When the 180° domain wall on (010) in polar orthorhombic (Pca21) Hf0.5Zr0.5O2 (with the tetragonal pattern kept and the polar layers in register, cations ordered in planes that alternate along c, at +2% biaxial strain across the polar axis) is calculated with HSE06 on r2SCAN+rVV10 geometries (remark: not checked against measurements), the wall energy is 195.3 mJ/m² and the barrier for the whole wall to move one step (with oxygen staying in its cation tetrahedron) is 91.8 mJ/m².
When the 180° domain wall parallel to (10-10) in Al0.167Ga0.833N (wurtzite, P6_3mc) (IDB* (zigzag) domain wall, one random supercell of 216 sites, no configurational averaging) is calculated with r2SCAN+rVV10 (remark: not checked against measurements), the wall energy is 333 mJ/m² and the mean barrier for the wall to move one step, held flat is 559 mJ/m².